First-principles data

* Ni(tmeda)Cl2 adsorbed on Al/Ni-terminated NiAl(110) precovered with 3.0 CH3CH(CH2)CH3 per nm², 1.64 nm² cell, tmeda: tetramethylethylenediamine: rev-vdW-DF2 shortest bond from adsorbate Cl to surface Ni 2.54 Å, shortest bond from adsorbate Cl to surface Al 2.37 Å, longest Ni-N bond length within the adsorbate 2.13 Å, longest C-N bond length within the adsorbate 1.48 Å, C-C bond length within the adsorbate 1.51 Å, longest Ni-Cl bond length within the adsorbate 2.37 Å